Relaxed structures from a DFT study of an O vacancy near the interface of orthorhombic HfO2(100) on amorphous SiO2

They can include metastable forms and reference structures, such as a clean host or a free molecule. Learned potentials proposed many of the starting structures, and made any amorphous part.

A periodic cell (Hf50O173Si37), relaxed in r2SCAN:
260
Lattice="11.2608 0 0 0.0512 11.2991 0 0 0 25.829" pbc="T T T"
O 11.135 10.24 0.012
O 6.691 1.089 0.138
O 2.858 6.02 0.132
O 4.916 7.659 0.201
O 9.259 1.915 0.283
O 0.328 6.771 0.302
O 7.223 8.858 0.262
O 4.84 4.148 0.414
O 2.416 10.921 0.355
Hf 2.391 1.844 0.925
Hf 9.062 4.126 0.934
Hf 1.078 4.959 0.924
Hf 3.527 9.312 1.071
Hf 11.242 8.589 1.162
Hf 6.796 10.701 1.249
Hf 5.867 2.801 1.345
Hf 4.604 5.889 1.265
Hf 10.416 0.625 1.421
Hf 8.189 7.39 1.386
O 8.748 10.716 1.738
O 4.213 1.597 1.762
O 10.856 3.696 1.82
O 6.544 6.191 1.853
O 1.84 8.424 1.872
O 0.942 1.101 2.43
O 7.668 3.328 2.404
O 2.012 3.406 2.409
O 5.31 10.06 2.387
O 9.888 7.912 2.532
O 3.217 5.576 2.646
O 8.852 5.598 2.557
O 4.142 7.892 2.632
O 6.455 1.025 2.716
O 10.993 10.2 2.655
O 0.718 6.111 2.93
O 5.29 3.988 3.031
O 7.477 8.633 2.984
O 3.008 10.681 2.997
O 9.762 1.628 3.104
Hf 4.585 0.52 3.586
Hf 0.26 2.853 3.592
Hf 7.028 5.106 3.627
Hf 2.409 7.305 3.596
Hf 9.236 9.669 3.695
Hf 5.628 8.566 3.947
Hf 7.915 1.821 4.005
Hf 3.417 4.068 4.001
Hf 10.265 6.288 3.998
Hf 1.255 10.848 3.962
O 3.473 1.97 4.439
O 10.292 4.227 4.5
O 5.793 6.502 4.463
O 1.243 8.757 4.486
O 8.061 11.062 4.511
O 0.503 1.298 4.999
O 7.266 3.571 5.041
O 9.526 8.087 5.03
O 5.039 10.328 5
O 2.732 5.817 5.101
O 1.664 3.549 5.2
O 8.428 5.819 5.188
O 3.92 8.062 5.234
O 10.669 10.351 5.237
O 6.148 1.307 5.299
O 4.644 4.255 5.715
O 0.165 6.516 5.715
O 6.911 8.799 5.674
O 2.45 11.053 5.703
O 9.117 2.031 5.75
Hf 0.07 8.611 6.244
Hf 2.291 1.807 6.254
Hf 9.065 4.086 6.272
Hf 4.549 6.335 6.258
Hf 6.821 10.865 6.258
Hf 10.319 0.642 6.589
Hf 5.833 2.882 6.645
Hf 1.357 5.125 6.643
Hf 8.081 7.411 6.573
Hf 3.634 9.652 6.592
O 6.392 6.211 7.096
O 1.907 8.529 7.12
O 8.635 10.794 7.149
O 4.109 1.739 7.165
O 10.894 3.963 7.15
O 0.829 1.142 7.566
O 9.861 7.941 7.614
O 5.391 10.215 7.626
O 7.609 3.438 7.698
O 3.145 5.651 7.676
O 8.745 5.675 7.809
O 4.262 7.954 7.835
O 10.996 10.182 7.794
O 6.502 1.165 7.942
O 1.987 3.385 7.906
O 0.765 6.245 8.337
O 7.494 8.535 8.323
O 9.739 1.742 8.418
O 5.236 3.941 8.418
O 3.067 10.784 8.362
Hf 4.725 0.656 8.928
Hf 0.185 2.883 8.922
Hf 6.918 5.211 8.887
Hf 2.501 7.413 8.859
Hf 9.186 9.716 8.851
Hf 1.22 10.79 9.125
Hf 10.167 6.411 9.157
Hf 7.898 1.934 9.329
Hf 3.412 4.036 9.336
Hf 5.673 8.685 9.273
O 1.204 8.735 9.641
O 5.668 6.583 9.672
O 10.268 4.338 9.803
O 8.231 11.225 9.938
O 3.516 1.959 9.966
O 0.642 1.228 10.075
O 2.717 5.831 10.239
O 9.558 8.151 10.201
O 5.145 10.453 10.218
O 10.662 10.355 10.329
O 7.271 3.72 10.392
O 8.372 5.966 10.367
O 3.866 8.19 10.524
O 6.157 1.471 10.597
O 1.592 3.544 10.597
O 6.96 8.93 10.943
O 4.627 4.299 11.045
O 11.252 6.551 11.003
O 9.104 2.212 11.142
O 2.248 10.81 11.114
Hf 4.437 6.401 11.425
Hf 0.121 8.649 11.411
Hf 2.173 1.551 11.486
Hf 9.012 4.278 11.471
Hf 6.701 10.939 11.639
Hf 9.943 0.418 11.651
Hf 1.23 5.271 11.833
Hf 8.194 7.547 11.808
Hf 5.907 3.066 12.094
O 6.352 6.343 12.143
O 1.805 8.214 12.293
Hf 3.316 9.483 12.34
O 10.82 3.989 12.484
O 0.291 1.484 12.574
O 8.434 11.041 12.563
O 3.004 5.811 12.817
O 9.848 8.181 12.839
O 3.459 0.99 12.947
O 10.964 10.302 12.906
O 8.771 5.805 12.956
O 6.083 1.274 13.098
O 5.171 10.358 13.062
O 1.912 3.275 13.226
O 7.475 3.804 13.226
O 4.599 7.73 13.163
Si 0.296 2.873 13.376
O 7.274 8.256 13.521
O 4.55 3.419 13.573
Si 6.086 7.212 13.559
Si 4.79 0.519 13.759
O 0.795 5.834 13.763
Si 10.297 9.267 13.981
Si 7.83 5.162 14.139
O 2.699 9.839 14.225
Si 2.272 6.116 14.313
Si 3.167 3.504 14.359
O 6.481 5.998 14.606
O 11.033 2.681 14.839
O 0.3 8.662 14.769
O 9.201 9.581 15.132
O 2.891 4.875 15.157
O 2.525 7.418 15.213
Si 1.844 8.897 15.21
O 4.769 0.678 15.389
O 2.863 2.345 15.454
O 8.729 5.052 15.478
O 0.258 0.205 15.879
Si 11.032 1.719 16.137
Si 4.101 1.828 16.353
O 9.47 1.602 16.524
O 5.066 3.141 16.542
O 9.66 7.38 16.547
Si 9.473 5.781 16.738
Si 9.399 9.002 16.668
O 1.622 9.468 16.741
O 10.844 4.964 17.038
Si 0.255 10.326 17.053
O 0.596 2.553 17.258
O 7.496 3.012 17.377
O 7.971 9.193 17.511
Si 6.042 3.557 17.765
O 3.653 1.399 17.862
Si 8.729 2.118 17.853
Si 11.118 3.74 18.08
O 8.674 5.534 18.11
O 6.127 5.132 18.154
O 0.382 11.264 18.399
O 8.246 0.814 18.659
O 9.772 3.04 18.691
Si 7.127 8.89 18.896
Si 7.377 5.778 19.005
O 5.55 2.727 19.06
O 5.491 9.004 19.11
Si 4.231 1.841 19.334
O 0.752 4.238 19.307
O 7.36 7.353 19.282
O 1.286 6.832 19.612
O 0.621 9.312 19.907
O 7.71 9.919 19.999
Si 0.24 10.863 19.961
Si 8.42 0.035 20.057
O 4.676 0.516 20.116
Si 1.175 5.384 20.331
O 3.113 8.652 20.344
O 3.291 2.661 20.389
O 7.498 5.043 20.436
O 9.99 11.037 20.434
Si 1.575 8.172 20.48
Si 4.718 8.746 20.538
O 2.636 5.104 20.93
O 1.063 0.418 21.008
O 7.872 1.011 21.185
O 5.085 4.389 21.171
O 5.23 7.406 21.297
Si 3.583 3.913 21.415
O 0.17 5.494 21.605
O 5.077 9.878 21.647
Si 4.673 0.141 21.696
Si 6.577 4.638 21.7
O 1.046 7.921 22
O 7.161 3.287 22.336
O 3.248 0.362 22.362
Si 7.177 1.69 22.433
Si 1.682 0.649 22.481
O 5.701 1.049 22.552
O 6.495 5.787 22.84
Si 0.437 6.609 22.762
Si 5.46 7.036 22.86
O 3.405 3.674 23.014
O 1.413 2.14 23.062
O 4.066 6.716 23.599
O 10.344 6.761 23.628
O 1.168 10.906 23.604
O 6.158 8.243 23.713
O 8.066 1.384 23.757
O 1.599 6.22 23.802
Si 2.511 2.84 24.083
Si 2.801 6.965 24.615
O 3.297 1.724 24.923
O 2.623 8.49 25.123
Si 7.89 1.926 25.246
Si 10.134 6.438 25.222
Si 5.851 8.697 25.215
Si 1.115 11.082 25.197
O 1.864 3.576 25.44
O 10.625 4.786 25.476
O 7.4 3.428 25.597
O 5.178 10.12 25.602
O 0.568 1.251 25.729
O 8.587 5.894 25.78
O 9.632 7.985 25.811

A periodic cell (Hf50O173Si37, charge +1, net moment 1 μB), relaxed in r2SCAN:
260
Lattice="11.2608 0 0 0.0512 11.2991 0 0 0 25.829" pbc="T T T"
O 9.641 7.987 0.049
O 6.686 1.074 0.11
O 11.184 10.211 0.079
O 9.259 1.854 0.203
O 2.855 6.013 0.16
O 4.931 7.619 0.228
O 0.335 6.77 0.324
O 7.237 8.823 0.27
O 4.858 4.133 0.394
O 2.483 10.937 0.435
Hf 2.412 1.856 0.939
Hf 9.063 4.106 0.918
Hf 1.078 4.957 0.933
Hf 3.577 9.308 1.12
Hf 11.262 8.566 1.23
Hf 6.817 10.688 1.227
Hf 5.888 2.786 1.331
Hf 4.621 5.851 1.284
Hf 10.418 0.62 1.427
Hf 8.198 7.385 1.433
O 8.76 10.7 1.744
O 4.232 1.601 1.766
O 10.858 3.675 1.809
O 6.549 6.192 1.879
O 1.875 8.426 1.898
O 0.963 1.103 2.443
O 7.677 3.325 2.381
O 2.023 3.418 2.406
O 5.338 10.059 2.382
O 8.868 5.59 2.575
O 9.898 7.907 2.587
O 6.482 1.021 2.699
O 3.228 5.584 2.667
O 4.168 7.9 2.685
O 11.003 10.207 2.692
O 0.73 6.122 2.942
O 5.3 4.006 3.01
O 7.494 8.63 3.018
O 3.043 10.678 3.039
O 9.772 1.633 3.096
Hf 4.62 0.525 3.597
Hf 0.276 2.854 3.592
Hf 7.044 5.108 3.636
Hf 2.428 7.307 3.622
Hf 9.254 9.673 3.73
Hf 7.929 1.824 4
Hf 3.437 4.077 4.01
Hf 10.28 6.29 4.022
Hf 5.657 8.569 3.983
Hf 1.282 10.857 3.979
O 3.5 1.982 4.441
O 10.311 4.229 4.505
O 5.83 6.507 4.5
O 1.276 8.766 4.513
O 8.083 11.076 4.527
O 0.525 1.31 5.008
O 7.287 3.571 5.029
O 5.072 10.334 5.012
O 2.763 5.829 5.122
O 9.552 8.094 5.068
O 1.688 3.563 5.202
O 8.447 5.827 5.216
O 6.155 1.318 5.28
O 3.966 8.065 5.302
O 10.696 10.358 5.264
O 9.136 2.038 5.746
O 4.671 4.274 5.716
O 0.196 6.53 5.728
O 6.949 8.81 5.716
O 2.481 11.065 5.726
Hf 2.32 1.818 6.258
Hf 9.092 4.089 6.276
Hf 4.593 6.335 6.289
Hf 0.1 8.625 6.264
Hf 6.844 10.89 6.274
Hf 10.343 0.664 6.601
Hf 5.841 2.882 6.639
Hf 1.397 5.141 6.643
Hf 8.118 7.421 6.605
Hf 3.667 9.672 6.625
O 10.928 3.992 7.148
O 4.132 1.737 7.172
O 6.419 6.259 7.161
O 1.935 8.562 7.16
O 8.663 10.808 7.169
O 0.867 1.155 7.571
O 9.89 7.968 7.645
O 5.426 10.224 7.636
O 7.596 3.467 7.67
O 3.176 5.681 7.701
O 8.806 5.679 7.825
O 11.025 10.202 7.822
O 6.533 1.184 7.917
O 2.024 3.415 7.91
O 4.294 7.983 7.935
O 0.812 6.298 8.337
O 9.776 1.782 8.393
O 5.242 3.97 8.419
O 7.538 8.558 8.4
O 3.103 10.8 8.396
Hf 4.776 0.66 8.929
Hf 0.218 2.919 8.906
Hf 6.976 5.181 8.901
Hf 2.515 7.439 8.89
Hf 9.22 9.759 8.869
Hf 1.248 10.82 9.13
Hf 10.233 6.438 9.16
Hf 7.935 2.01 9.326
Hf 3.439 4.1 9.346
Hf 5.731 8.652 9.321
O 1.254 8.77 9.717
O 5.75 6.588 9.8
O 10.49 4.447 9.854
O 3.574 2 9.968
O 8.278 11.243 9.975
O 0.663 1.266 10.075
O 9.592 8.188 10.238
O 5.218 10.427 10.214
O 2.74 5.894 10.278
O 8.419 5.987 10.36
O 10.704 10.383 10.371
O 7.105 3.744 10.479
O 6.159 1.453 10.563
O 1.655 3.569 10.596
O 3.93 8.208 10.666
O 9.134 2.206 11.114
O 4.609 4.378 11.101
O 11.258 6.648 11.055
O 7.065 8.943 11.127
O 2.263 10.868 11.098
Hf 2.187 1.637 11.444
Hf 9.006 4.21 11.366
Hf 4.495 6.433 11.533
Hf 0.136 8.701 11.476
Hf 6.781 10.966 11.606
Hf 9.967 0.438 11.682
Hf 1.2 5.298 11.821
Hf 8.328 7.49 11.76
Hf 5.851 3.017 12.028
O 6.458 6.708 12.312
Hf 3.316 9.563 12.254
O 1.798 8.312 12.394
O 10.794 4.026 12.493
O 0.31 1.523 12.594
O 8.468 11.084 12.619
O 3.525 1.044 12.848
O 2.947 5.883 12.817
O 8.72 5.799 12.959
O 9.838 8.222 13.013
O 5.194 10.315 13.001
O 10.979 10.338 12.986
O 6.12 1.244 13.096
O 7.45 3.712 13.116
O 1.885 3.386 13.182
Si 0.285 2.924 13.372
O 4.558 7.629 13.429
O 4.543 3.486 13.581
Si 4.805 0.478 13.656
O 0.75 5.948 13.757
Si 6.031 7.176 13.847
Si 7.806 5.001 14.052
Si 10.347 9.354 14.126
O 2.748 9.996 14.156
Si 3.138 3.655 14.292
Si 2.221 6.262 14.307
O 7.01 8.294 14.508
O 6.468 5.789 14.623
O 11.042 2.728 14.852
O 2.851 4.996 15.144
O 0.34 9.047 15.108
O 2.44 7.566 15.243
Si 1.965 9.126 15.245
O 9.106 9.66 15.15
O 4.691 0.617 15.292
O 2.757 2.409 15.299
O 8.72 4.719 15.358
Si 8.054 8.573 15.746
Si 3.984 1.804 16.107
O 8.951 7.252 16.083
O 0.87 0.633 16.191
Si 11.146 1.92 16.231
O 4.876 3.087 16.447
O 9.621 1.514 16.609
Si 9.182 5.718 16.552
O 2.318 9.869 16.73
O 7.358 2.959 17.124
O 10.652 5.242 17.063
O 7.196 9.053 17.054
Si 1.863 0.01 17.294
O 0.545 2.899 17.325
O 3.305 1.134 17.571
Si 5.909 3.417 17.64
Si 8.632 2.167 17.723
O 8.346 5.482 17.891
Si 10.91 4.005 18.098
O 5.872 4.947 18.153
O 7.932 1.02 18.602
O 9.561 3.204 18.558
Si 6.834 8.857 18.645
O 1.297 0.212 18.767
O 5.337 2.406 18.782
Si 7.126 5.737 18.872
O 7.074 7.322 19.029
O 5.289 9.043 19.149
Si 3.981 1.675 19.199
O 0.469 4.399 19.392
O 7.774 9.864 19.508
O 10.068 11.24 19.57
O 1.246 6.893 19.68
Si 8.419 0.004 19.75
O 0.528 9.358 19.843
O 4.342 0.323 19.946
Si 0.334 10.937 19.911
O 3.109 2.595 20.195
O 7.358 5.101 20.324
Si 1.118 5.448 20.39
Si 1.455 8.248 20.529
O 3.002 8.715 20.474
Si 4.613 8.729 20.609
O 2.616 5.041 20.805
O 5.046 4.107 21.039
O 8.051 0.637 21.186
O 0.679 0.331 21.291
Si 3.497 3.803 21.296
O 5.16 7.383 21.322
Si 4.551 0.127 21.574
Si 6.519 4.5 21.567
O 0.196 5.544 21.709
O 5.031 9.888 21.672
O 7.297 3.151 21.987
O 0.872 8.043 22.028
O 3.146 0.441 22.241
O 5.681 1.1 22.18
Si 7.239 1.56 22.232
Si 1.584 0.612 22.588
O 6.362 5.597 22.752
Si 0.388 6.703 22.828
O 3.299 3.583 22.888
Si 5.433 6.929 22.87
O 1.306 2.098 23.152
O 4.052 6.658 23.636
O 7.949 1.352 23.675
O 10.29 6.802 23.678
O 6.193 8.094 23.732
O 1.28 10.813 23.717
O 1.585 6.339 23.822
Si 2.467 2.823 24.077
Si 2.812 6.986 24.666
O 3.295 1.729 24.904
Si 7.875 1.898 25.18
O 2.674 8.512 25.165
Si 5.873 8.63 25.218
Si 10.123 6.447 25.267
Si 1.178 11.041 25.293
O 1.864 3.589 25.427
O 10.625 4.795 25.48
O 7.419 3.408 25.552
O 5.208 10.068 25.573
O 0.603 1.222 25.759
O 8.58 5.894 25.808

A periodic cell (Hf50O173Si37, charge +1, net moment 1 μB), relaxed in r2SCAN:
260
Lattice="11.2608 0 0 0.0512 11.2991 0 0 0 25.829" pbc="T T T"
O 6.666 1.054 0.137
O 9.621 7.968 0.056
O 11.165 10.195 0.084
O 9.242 1.842 0.235
O 2.833 5.999 0.188
O 4.916 7.599 0.235
O 0.311 6.748 0.34
O 7.219 8.808 0.28
O 4.836 4.116 0.416
O 2.461 10.92 0.451
Hf 9.043 4.086 0.93
Hf 1.055 4.934 0.943
Hf 2.393 1.839 0.952
Hf 3.555 9.288 1.126
Hf 11.24 8.55 1.236
Hf 6.797 10.664 1.247
Hf 5.866 2.767 1.349
Hf 4.601 5.838 1.303
Hf 10.402 0.602 1.441
Hf 8.179 7.365 1.439
O 4.21 1.581 1.784
O 10.836 3.653 1.822
O 8.743 10.685 1.756
O 6.533 6.169 1.889
O 1.85 8.41 1.91
O 7.658 3.305 2.399
O 2.002 3.401 2.417
O 5.311 10.043 2.396
O 0.943 1.085 2.459
O 8.849 5.569 2.582
O 9.877 7.888 2.595
O 6.459 1.002 2.721
O 3.217 5.564 2.693
O 4.148 7.875 2.673
O 10.982 10.187 2.7
O 5.282 3.977 3.033
O 0.711 6.095 2.955
O 7.471 8.619 3.017
O 9.753 1.609 3.116
O 3.02 10.654 3.057
Hf 4.593 0.508 3.611
Hf 0.256 2.834 3.607
Hf 7.022 5.088 3.648
Hf 2.41 7.29 3.63
Hf 9.233 9.654 3.734
Hf 7.908 1.803 4.016
Hf 3.415 4.055 4.031
Hf 10.26 6.268 4.029
Hf 5.629 8.551 3.98
Hf 1.257 10.835 3.991
O 3.469 1.956 4.457
O 10.289 4.206 4.518
O 5.798 6.489 4.496
O 1.238 8.741 4.519
O 8.058 11.052 4.535
O 0.498 1.289 5.027
O 5.044 10.315 5.026
O 7.265 3.552 5.052
O 2.73 5.807 5.139
O 9.524 8.077 5.079
O 1.661 3.54 5.217
O 8.428 5.804 5.216
O 6.14 1.296 5.306
O 3.921 8.049 5.268
O 10.669 10.339 5.274
O 4.647 4.248 5.731
O 0.156 6.505 5.747
O 6.915 8.787 5.709
O 2.442 11.043 5.74
O 9.112 2.015 5.767
Hf 2.291 1.797 6.274
Hf 9.067 4.071 6.287
Hf 4.556 6.325 6.284
Hf 0.07 8.602 6.274
Hf 6.826 10.858 6.278
Hf 10.32 0.635 6.612
Hf 8.095 7.402 6.601
Hf 3.637 9.644 6.618
Hf 5.836 2.871 6.657
Hf 1.356 5.119 6.663
O 6.4 6.212 7.124
O 4.113 1.73 7.177
O 10.893 3.954 7.167
O 1.907 8.518 7.151
O 8.642 10.781 7.172
O 0.831 1.141 7.604
O 7.612 3.434 7.712
O 3.148 5.645 7.706
O 9.872 7.939 7.668
O 5.398 10.205 7.65
O 8.759 5.672 7.843
O 10.999 10.181 7.835
O 6.504 1.162 7.944
O 1.986 3.386 7.916
O 4.266 7.948 7.869
O 9.739 1.744 8.432
O 5.245 3.951 8.427
O 0.767 6.238 8.372
O 7.515 8.524 8.357
O 3.067 10.777 8.383
Hf 4.728 0.644 8.937
Hf 0.181 2.896 8.935
Hf 6.937 5.21 8.902
Hf 2.492 7.415 8.881
Hf 9.196 9.714 8.885
Hf 10.171 6.427 9.202
Hf 1.22 10.807 9.15
Hf 7.905 1.927 9.327
Hf 3.414 4.062 9.321
Hf 5.701 8.669 9.286
O 5.684 6.575 9.695
O 1.225 8.755 9.693
O 10.276 4.348 9.827
O 3.508 1.979 9.93
O 8.191 11.212 9.911
O 0.607 1.245 10.123
O 5.139 10.426 10.237
O 2.73 5.843 10.273
O 9.578 8.178 10.285
O 7.279 3.711 10.397
O 8.391 5.984 10.414
O 10.67 10.375 10.388
O 3.881 8.17 10.54
O 6.142 1.461 10.585
O 1.59 3.569 10.598
O 11.268 6.58 11.044
O 6.991 8.909 10.984
O 4.625 4.301 11.054
O 2.278 10.866 11.105
O 9.126 2.205 11.153
Hf 4.488 6.393 11.445
Hf 2.184 1.619 11.456
Hf 9.02 4.278 11.483
Hf 0.139 8.676 11.479
Hf 6.774 10.927 11.601
Hf 10.028 0.456 11.715
Hf 1.259 5.311 11.863
Hf 8.276 7.571 11.905
Hf 5.9 3.047 12.058
O 6.407 6.371 12.169
Hf 3.384 9.499 12.2
O 1.834 8.271 12.344
O 10.824 4.036 12.535
O 8.493 11.031 12.546
O 0.348 1.539 12.657
O 3.564 1.148 12.842
O 3.031 5.868 12.842
O 8.794 5.804 12.998
O 9.98 8.184 13.02
O 11.023 10.346 13.001
O 5.193 10.373 12.975
O 6.159 1.28 13.108
O 1.926 3.42 13.202
O 7.469 3.795 13.161
O 4.644 7.745 13.175
Si 0.334 2.947 13.422
Si 4.823 0.525 13.646
O 4.61 3.524 13.601
Si 6.12 7.226 13.586
O 7.319 8.265 13.594
O 0.825 5.965 13.789
Si 7.806 5.115 14.111
Si 10.431 9.323 14.135
O 2.804 10 14.086
Si 3.196 3.669 14.306
Si 2.304 6.263 14.325
O 6.503 5.99 14.625
O 11.114 2.762 14.914
O 0.451 9.006 15.09
O 2.913 5.001 15.174
O 2.598 7.585 15.203
Si 2.069 9.131 15.205
O 9.235 9.653 15.199
O 4.714 0.633 15.285
O 2.809 2.429 15.315
O 8.687 4.815 15.434
Si 4.029 1.812 16.127
O 0.925 0.594 16.167
Si 11.196 1.876 16.252
O 9.275 7.271 16.256
O 4.931 3.084 16.486
O 9.662 1.47 16.599
Si 8.935 8.842 16.596
Si 9.287 5.708 16.653
O 2.429 9.87 16.687
O 10.716 5.083 17.108
O 7.411 2.911 17.157
O 7.397 9.013 17.229
Si 1.974 11.283 17.278
O 0.593 2.772 17.415
O 3.347 1.129 17.582
Si 8.666 2.079 17.737
Si 5.972 3.392 17.681
O 8.454 5.495 18.003
Si 10.945 3.877 18.174
O 5.969 4.919 18.199
O 7.959 0.901 18.576
O 9.587 3.086 18.618
O 1.337 0.137 18.747
O 5.385 2.379 18.817
Si 6.908 8.819 18.788
Si 7.203 5.706 18.958
Si 4.019 1.656 19.218
O 7.125 7.281 19.192
O 5.332 9.002 19.191
O 0.483 4.291 19.474
O 10.106 11.221 19.593
O 1.21 6.822 19.688
O 7.789 9.834 19.713
O 0.528 9.304 19.838
Si 8.512 11.278 19.802
Si 0.372 10.888 19.902
O 4.353 0.295 19.963
O 3.143 2.581 20.207
O 7.412 5.026 20.396
Si 1.117 5.388 20.428
O 2.997 8.642 20.439
Si 1.446 8.186 20.519
Si 4.602 8.679 20.622
O 2.629 5.021 20.836
O 5.066 4.093 21.074
O 8.13 0.713 21.197
O 0.744 0.28 21.277
Si 3.517 3.784 21.318
O 5.138 7.336 21.348
Si 4.562 0.089 21.589
Si 6.532 4.477 21.632
O 0.198 5.493 21.748
O 4.982 9.838 21.698
O 0.878 7.997 22.027
O 7.28 3.136 22.111
O 5.726 1.028 22.183
O 3.177 0.446 22.278
Si 7.264 1.537 22.274
Si 1.606 0.589 22.595
O 6.362 5.587 22.799
Si 0.382 6.671 22.846
O 3.307 3.558 22.909
Si 5.418 6.907 22.897
O 1.307 2.074 23.153
O 7.958 1.289 23.719
O 4.039 6.63 23.666
O 10.281 6.785 23.688
O 6.172 8.088 23.742
O 1.283 10.797 23.726
O 1.571 6.316 23.85
Si 2.46 2.802 24.088
Si 2.798 6.965 24.689
O 3.283 1.711 24.925
Si 7.86 1.871 25.208
O 2.655 8.493 25.18
Si 5.854 8.617 25.23
Si 10.104 6.427 25.276
Si 1.161 11.027 25.301
O 1.848 3.572 25.434
O 10.604 4.774 25.491
O 7.398 3.383 25.567
O 5.188 10.053 25.591
O 0.584 1.206 25.77
O 8.561 5.874 25.815
